HSE06 hybrid DFT run on beta-silicon nitride [P6_3/m, No. 176], C_Si-Ti_Si associate, charge -1, spin 1/2, about Cs symmetry, nucleus: N with 2 Si at 1.67 to 1.68 Å and 1 Ti at 1.93 Å, 1.93 Å from the atom with the most spin, mean of 2 alike finished: isotropic hyperfine parameter A_iso of ¹⁴N = -3.78 MHz, dipolar hyperfine coupling T of ¹⁴N (A∥ = A_iso + 2T) = -0.53 MHz, e²Qq/h (¹⁴N) = 1.37 MHz, η_EFG = 0.15, Voronoi atomic spin population ρ = 0.006 electrons, site-projected net spin of s character (PAW sphere) = -0.001 electrons